Task: estimate the r²SCAN+rVV10 result for Tl<sub>2</sub>VBr<sub>2</sub>Cl<sub>4</sub> (space group Fmmm).
Answer: volume 26.4 A^3/atom

Task: estimate the r²SCAN+rVV10 result for TlMn<sub>3</sub>AlO<sub>8</sub> (space group R-3m).
Answer: volume 14.2 A^3/atom